Calculated properties

CCSD(T)//ωB97X-D3(BJ) run on the gas-phase dissociative ionization e⁻ + As(OMe)3 → As(OMe)2 + OCH3⁺ (rearranged) + 2 e⁻ (remark: not checked against measurements) finished: thermodynamic threshold (T = 0 K) = 10.57 eV
RPBE run on As substituting for Si at the coincidence interface of C54 TiSi2(001) with Ti-terminated TiN(111), a single solute atom per 1.38 nm², 7:19 in-plane cell ratio, misoriented by 4.2°, TiN strained -3.1%/-3.6%, shortest axis taken as a and longest as c (remark: not checked against measurements; an idealized interface, with no sites tried inside the TiN; the host has moments that may be an artifact; the interface was relaxed in a higher electronic state) finished: solute binding energy at the most stable site relative to a substitutional site in bulk TiSi2, negative if bound = -0.38 eV
binary-encounter-Bethe (BEB) theory on Hartree-Fock orbitals with an ωB97M-V threshold run on gaseous AlH2(AsH3), name: (arsine)dihydridoaluminium (remark: not checked against measurements) finished: electron-impact TICS at 50 eV = 9.89 Å², electron-impact TICS at 70 eV = 9.60 Å², electron-impact TICS at 100 eV = 8.68 Å², electron-impact TICS at 200 eV = 6.21 Å², electron-impact TICS at 500 eV = 3.36 Å², electron-impact TICS at 1000 eV = 1.97 Å²
PBE0-D3(BJ)/SMD//B3LYP-D4 run on H3PO4-mediated Ga–Sb bond scission in the GaSb model cluster GaCl2(H2O)-SbH2 in water, adduct-free direct pathway, 1 M etchant, 3 added explicit waters (remark: this method missed its lab check; the change with temperature is unreliable; a lower path may exist; the metal has fewer neighbors than in many solids, so may react far more easily than its film; the metal may hold too few waters; ωB97M-V's barriers on metals are below measured ones) finished: log10 of the reaction rate per bond in 1/s from the Eyring equation at 80 °C with 1 M etchant = -5.6, log10 of the reaction rate per bond in 1/s from the Eyring equation at 160 °C with 1 M etchant = -2.5
CCSD(T)//ωB97X-D3(BJ) run on gas-phase dissociative ionization e⁻ + SnMeF → SnMe⁺ + F + 2 e⁻ (remark: not checked against measurements) finished: thermodynamic threshold (T = 0 K) = 11.88 eV
transition-state theory on r2SCAN+rVV10 run on model SiOCH: methylated a-SiO2, 2.8 Si-CH3 nm⁻², 1.4 OH nm⁻², reaction O-[C4H12NSi]* + CoCp2 → O-Co(C5H5)* + [C4H12NSi]C5H5 (CoCp2 = bis(cyclopentadienyl)cobalt) at a full inhibitor layer of bis(dimethylamino)dimethylsilane (bound by SiMe2(NMe2)2 + H* → SiC4H12N* + C2H7N; 0.7 per nm²), surface cell area 1.45 nm², p = 10 Pa (remark: not checked against measurements; from a constrained structure, not a true saddle; one patch of a glass that a learned potential made; the slab may have a lower form; with estimated vibrations) finished: log10(A / s⁻¹) for the reaction from the adsorbed state at 250 °C = 12.1, lg(k/s⁻¹) for the reaction starting from the adsorbed state, 250 °C = -29.5
r2SCAN+rVV10 run on isolated Ru atom on suspended defect-free single-layer 2H-WSe2, strained 6% biaxially in tension, initial adsorption site, periodic layer of 81 atoms per supercell finished: absolute HOMO level on the vacuum scale, atom side = -4.90 eV, LUMO energy relative to the vacuum level on the atom's side = -4.36 eV
rev-vdW-DF2//r2SCAN+rVV10 run on otherwise clean Si(001)-2×1, with one C atom in the nearest like top site that isn't bonded to the site, reaction SiH3* → SiH2* + H* (decomposition of an adsorbed fragment; the group's H moves to a surface Si atom that is three or more bonds from its site, and its Si atom bonds to a surface Si atom that is bonded to its site) at the two atoms of one dimer (Si-SiH3 and Si-H), 2.36 nm² cell (remark: not checked against measurements; a bare dimer is flat rather than buckled in some state) finished: reaction energy for forming the product at the most favourable site found = -0.70 eV